Formula & Space group & Method & Result \\
\hline
monoclinic Na3NiIn2O6 & No. 12 & r²SCAN+U & In NQCC (absolute value) 115 MHz; highest nuclear quadrupole resonance frequency of indium 18.1 MHz \\
orthorhombic BiZnInS4 & No. 74 & r²SCAN & Zn NQCC (absolute value) 0.801 MHz; highest nuclear quadrupole resonance frequency of zinc 0.217 MHz; EFG tensor eigenvalue V_zz for In -1.97 ×10²¹ V/m²; η of the EFG at In 0.25; In NQCC (absolute value) 36.8 MHz; highest nuclear quadrupole resonance frequency of indium 6.11 MHz \\
tetragonal ordered LaGa0.5Al0.5 & No. 123 & r²SCAN & Ga NQCC (absolute value) 0.408 MHz; highest nuclear quadrupole resonance frequency of gallium 0.204 MHz; EFG tensor eigenvalue V_zz for Al -0.09 ×10²¹ V/m²; η of the EFG at Al 0.00; Al NQCC (absolute value) 0.311 MHz; highest nuclear quadrupole resonance frequency of aluminum 0.093 MHz \\
tetragonal Sr2CuPtO6 & No. 87 & r²SCAN+U & Cu NQCC (absolute value) 81.2 MHz; highest nuclear quadrupole resonance frequency of copper 40.6 MHz \\
tetragonal calcium titanium trioxide & - & r²SCAN & Ti NQCC (absolute value) 1.82 MHz; highest nuclear quadrupole resonance frequency of titanium 0.390 MHz \\
tetragonal Ta2MnFe5B2 & No. 127 & r²SCAN & B NQCC (absolute value) 0.308 MHz; highest nuclear quadrupole resonance frequency of boron 0.155 MHz \\
triclinic LiNi(SO4)F (lithium nickel fluorosulfate) & No. 2 & r²SCAN+U & S NQCC (absolute value) 1.63 MHz; highest nuclear quadrupole resonance frequency of sulfur 0.837 MHz; EFG tensor eigenvalue V_zz for F 8.76 ×10²¹ V/m²; η of the EFG at F 0.80 \\
orthorhombic TlCdCrF6 & No. 74 & r²SCAN+U & Cr NQCC (absolute value) 13.9 MHz; highest nuclear quadrupole resonance frequency of chromium 6.95 MHz \\
MgZr(SO4)3 & R3c & r²SCAN & Zr NQCC (absolute value) 7.62 MHz; highest nuclear quadrupole resonance frequency of zirconium 2.28 MHz; EFG tensor eigenvalue V_zz for S -3.87 ×10²¹ V/m²; η of the EFG at S 0.36; S NQCC (absolute value) 6.50 MHz; highest nuclear quadrupole resonance frequency of sulfur 3.32 MHz \\
CaScBi & I4/mmm & r²SCAN+rVV10 & Sc NQCC (absolute value) 19.9 MHz; highest nuclear quadrupole resonance frequency of scandium 4.11 MHz; EFG tensor eigenvalue V_zz for Bi 0.23 ×10²¹ V/m²; η of the EFG at Bi 0.00; Bi NQCC (absolute value) 2.30 MHz; highest nuclear quadrupole resonance frequency of bismuth 0.384 MHz \\
tetragonal YCu2AlGe & No. 107 & r²SCAN & Ge NQCC (absolute value) 18.2 MHz; highest nuclear quadrupole resonance frequency of germanium 3.03 MHz \\
BaMg9Zn2 & I41/amd & r²SCAN & Zn NQCC (absolute value) 6.48 MHz; highest nuclear quadrupole resonance frequency of zinc 1.74 MHz \\
BaCuO2 & P3121 & r²SCAN+U & Cu NQCC (absolute value) 63.5 MHz; highest nuclear quadrupole resonance frequency of copper 33.2 MHz; EFG tensor eigenvalue V_zz for O 7.35 ×10²¹ V/m²; η of the EFG at O 0.63; O NQCC (absolute value) 4.55 MHz; highest nuclear quadrupole resonance frequency of oxygen 1.28 MHz \\
trigonal Rb3Ca2MgCl9 & No. 164 & r²SCAN+rVV10 & Mg NQCC (absolute value) 0.199 MHz; highest nuclear quadrupole resonance frequency of magnesium 0.060 MHz \\
tetragonal RbLi2PSe4 & No. 121 & r²SCAN+rVV10 & Li NQCC (absolute value) 0.119 MHz; highest nuclear quadrupole resonance frequency of lithium 0.060 MHz; EFG tensor eigenvalue V_zz for P 0.054 ×10²¹ V/m²; η of the EFG at P 0.00; EFG tensor eigenvalue V_zz for Se 48.3 ×10²¹ V/m²; η of the EFG at Se 0.16 \\
CaSc3(BO3)4 & R32 & r²SCAN & Sc NQCC (absolute value) 10.3 MHz; highest nuclear quadrupole resonance frequency of scandium 2.15 MHz \\